Simulation summary

fcc Pt by PBE -> electronic DOS in a window of about ±0.2 eV centered on the Fermi energy 1.907 states/eV per atom, ⟨v_F⟩ 4.037 10⁵ m/s, direction-averaged Drude plasma frequency 8.469 eV, orientation-averaged ρλ product 3.582 10⁻¹⁶ Ω m² [measured: plasma energy 6.6 eV (300 K, infrared Drude fit)]
WSiC2 (space group P3m1), +0.75% biaxial strain in the (0001) plane by PBE -> electronic DOS in a window of about ±0.2 eV centered on the Fermi energy 0.258 states/eV per atom, ⟨v_F⟩ 4.705 10⁵ m/s, total energy per atom referenced to zero strain 1.874 meV per atom, average of the two in-plane principal stresses (tension taken as positive) 3.451 GPa
WSb (space group P6_3/mmc) by revTPSS (remark: doubtful) -> electronic DOS in a window of about ±0.2 eV centered on the Fermi energy 0.487 states/eV per atom, ⟨v_F⟩ 3.807 10⁵ m/s
Pd2GeSi (space group Pmn2_1) by PBE -> electronic DOS in a window of about ±0.2 eV centered on the Fermi energy 0.259 states/eV per atom
Ga3Nb (space group I4/mmm) by LDA -> electronic DOS in a window of about ±0.2 eV centered on the Fermi energy 0.153 states/eV per atom, ⟨v_F⟩ 3.621 10⁵ m/s
PdPt3Si4 (space group Pm) by PBEsol -> electronic DOS in a window of about ±0.2 eV centered on the Fermi energy 0.233 states/eV per atom
Zn5Ce (space group P6/mmm) by PBE (remark: doubtful) -> electronic DOS in a window of about ±0.2 eV centered on the Fermi energy 0.357 states/eV per atom, spin polarization near the Fermi level 8.20 %
ZnTe (space group P6_3/mmc), on the lattice of MnTe by PBEsol -> electronic DOS in a window of about ±0.2 eV centered on the Fermi energy 0.283 states/eV per atom, ⟨v_F⟩ 5.075 10⁵ m/s
L12 PtNi3 (space group Pm-3m) by PBE -> electronic DOS in a window of about ±0.2 eV centered on the Fermi energy 1.559 states/eV per atom, ⟨v_F⟩ 2.661 10⁵ m/s, spin polarization near the Fermi level -67.72 %, largest atomic spin magnetic moment 0.703 μ_B
rocksalt GaAs by PW91 -> electronic DOS in a window of about ±0.2 eV centered on the Fermi energy 0.581 states/eV per atom, ⟨v_F⟩ 9.274 10⁵ m/s, energy relative to wurtzite 315.3 meV per atom
C15 Pd2Ca, at 6 GPa by PBE -> electronic DOS in a window of about ±0.2 eV centered on the Fermi energy 0.566 states/eV per atom
Al3YSb4 (space group Pmm2) by r2SCAN -> electronic DOS in a window of about ±0.2 eV centered on the Fermi energy 0.325 states/eV per atom